Computed values

As2 Ca1 Fe4 [Cmmm] by DFT-r2SCAN -> net magnetic moment μ 0.0 μB per atom
B4 Eu1 Os4 [P4₂/n] by DFT-r2SCAN -> D_calc 13.87 g cm⁻³, formation energy ΔEcp relative to the most competing phases -14 meV atom⁻¹, energy of cohesion 6.97 eV per atom, D(EF) 0.64 per eV per atom
Ba2 Cl1 F3 [P4/nmm] by DFT-PBEsol -> isochoric thermal pressure coefficient γV at 300 K calculated with PBEsol 3.32 MPa/K
K1 Na2 P1 [Fm3̄m] by DFT-r2SCAN -> D_calc 2.10 g cm⁻³, formation energy ΔEcp relative to the most competing phases 25 meV atom⁻¹, energy of cohesion 2.02 eV per atom
Bi1 Li1 Yb1 [P6₃mc] by r2SCAN+rVV10 -> D_calc 8.76 g cm⁻³, formation energy ΔEcp relative to the most competing phases 9 meV atom⁻¹, energy of cohesion 3.02 eV per atom, D(EF) 0.22 per eV per atom
Ir2Si [Fm-3m] by DFT-PBE -> net magnetic moment μ 0.0 μB per atom
FeCoIr2 [Fm-3m] by DFT-r2SCAN -> D_calc 15.50 g cm⁻³, formation energy ΔEcp relative to the most competing phases 125 meV atom⁻¹, energy of cohesion 5.90 eV per atom, D(EF) 0.53 per eV per atom
Rb2Ba2As [R-3m] by optB86b-vdW -> D_calc 2.80 g cm⁻³, formation energy ΔEcp relative to the most competing phases 62 meV atom⁻¹, D(EF) 0.80 per eV per atom